Task: estimate the HISS result for Au incorporated on the Si sublattice (Au_Si) in 3C-SiC (μ_tot(q = +1) = 2 μB, μ_tot(q = 0) = 3 μB) (remark: this method missed its lab check).
Answer: transition level ε(+/0) measured from the VBM 0.68 eV and transition level ε(+/0) measured down from the CBM 2.07 eV